Calculated properties

rev-vdW-DF2 predicts that the band of the bend of CH bonded to two C and Hf (the 5th highest in wavenumber of 5 such; 5 modes per cell) at the reacting site after the step N-H* + Hf(MeCp)2Me(OMe) → N-Hf(MeCp)2(OMe)* + CH4 on β-Si3N4(0001) with 6.0 NH2 and 6.0 NH per nm² (1.5 nm² cell) (remark: such values missed their lab check in r2SCAN+rVV10; the product may have lower forms) has an intensity-weighted mean harmonic frequency of 789 cm^-1.
GGA-PBEsol gives the band of the Si-H stretch of SiH bonded to two Cl and Si (one mode per cell) at the reacting site after the step SiHCl3(g) → SiHCl2* + Cl* (at two bonded surface atoms (bare Si and bare Si)) on Si(110) covered with hydrogen except at the reacting site (computational cell 1.3 nm² in area) (remark: the product may have lower forms) a vibrational frequency in the harmonic approximation of 2168 cm^-1.
ωB97X-D3(BJ) predicts that gaseous POBr (name: bromooxophosphorus) has a harmonic wavenumber of normal mode 1 of 3 in order of increasing frequency of 266 cm^-1, a harmonic wavenumber of normal mode 2 of 3 in order of increasing frequency of 437 cm^-1 and a harmonic wavenumber of normal mode 3 of 3 in order of increasing frequency of 1330 cm^-1.
GGA-PBEsol predicts that the band of the antisymmetric deformation of CH3 bonded to C (mixed with the scissor of CH2 bonded to C and N; 4 modes per cell) at the reacting site after the step O-H* + O-Hf(NEtMe)3* → (O)2Hf(NEtMe)2* + HNEtMe (earlier: Hf(NEtMe)4 binds at O-H and loses NEtMe as HNEtMe) on amorphous SiO2 with a surface OH density of 4.1 nm⁻² (computational cell 1.5 nm² in area) (remark: such values missed their lab check in r2SCAN+rVV10; one small patch, and a learned potential made the glass; the product may have lower forms) has an intensity-weighted mean harmonic frequency of 1418 cm^-1.
HSE06 at r2SCAN's lattice gives the N-Si pair (N_O–Si_Ga) in InGaZnO4 in P2/m (Ga and Zn ordered in rows, charge 0, C1 symmetry, local vibrational mode: the 2nd highest of 4, mainly a stretch of O-Si) (remark: its lab check passed, but had no case like this) a vibrational frequency in the harmonic approximation of 846 cm^-1.
ωB97X-D3(BJ) gives gaseous BiCl3⁺ (doublet, cation of: bismuth trichloride) a harmonic wavenumber of normal mode 1 of 6 in order of increasing frequency of 97 cm^-1, a harmonic wavenumber of normal mode 2 of 6 in order of increasing frequency of 112 cm^-1, a harmonic wavenumber of normal mode 3 of 6 in order of increasing frequency of 212 cm^-1, a harmonic wavenumber of normal mode 4 of 6 in order of increasing frequency of 241 cm^-1, a harmonic wavenumber of normal mode 5 of 6 in order of increasing frequency of 352 cm^-1 and a harmonic wavenumber of normal mode 6 of 6 in order of increasing frequency of 406 cm^-1.
r²SCAN gives B on N's site next to interstitial H in h-BN in P63/mmc (at the measured lattice, charge -1, Cs symmetry, local vibrational mode: the only one, mainly a stretch of B-H) a vibrational frequency in the harmonic approximation of 2518 cm^-1, a harmonic wavenumber with deuterium substituted for the hydrogen atom of the defect of 1863 cm^-1 and a harmonic local-mode frequency with boron-10 substituted for the defect's boron-11 atom of 2528 cm^-1.
HSE06 at r2SCAN's lattice predicts that the S-Sr pair (S_O–Sr_Hf) in monoclinic HfO2 (charge +4, at a 3-fold site of O, C1 symmetry, local vibrational mode: the 3rd highest of 3, mainly a stretch of O-S) (remark: its lab check passed, but had no case like this; may lie within the host's longitudinal optical band) has a vibrational frequency in the harmonic approximation of 920 cm^-1.
r²SCAN predicts that the C-vacancy pair (C_O–V_O) in bixbyite In2O3 (charge 0, C1 symmetry, further mode above the host's phonon bands: the only one, largest on a C with 4 In as neighbours) (remark: the defect has a further local mode, which wasn't calculated) has a vibrational frequency in the harmonic approximation of 652 cm^-1.
r2SCAN+rVV10 gives a gain peak (mostly the Si-H stretch of SiH3 bonded to Si) in the infrared difference spectrum (after less before, reacting groups only, field normal to the surface, 20 cm-1 line width) of the step SiH4(g) → SiH3* + H* (at an atom of a step's edge and the lower terrace's nearest (bare Si and bare C); with very narrow terraces) on otherwise H-covered 4H-SiC(000-1) with bilayer steps (computational cell 2.6 nm² in area) (remark: the product may have lower forms) a vibrational frequency in the harmonic approximation of 2157 cm^-1.
PBEsol at r2SCAN's lattice predicts that C on O's site next to C on O's site in beta-Ga2O3 in C2/m (charge -2, at a 3-fold site of O, Ci but nearly C2h symmetry, local vibrational mode: the 3rd highest of 3, shared by the defect's C and C) (remark: its lab check passed, but had no case like this; may lie within the host's longitudinal optical band) has a vibrational frequency in the harmonic approximation of 805 cm^-1.
GGA-PBEsol gives the band of the Ru-N stretch of NH bonded to C and Ru (one mode per cell) at the reacting site after the step aniline → NHPh* + H* (aniline dissociates at a bond to H) on bare Ru(0001) (1.0 nm² cell) (remark: such values missed their lab check in r2SCAN+rVV10; the product may have lower forms) a vibrational frequency in the harmonic approximation of 362 cm^-1.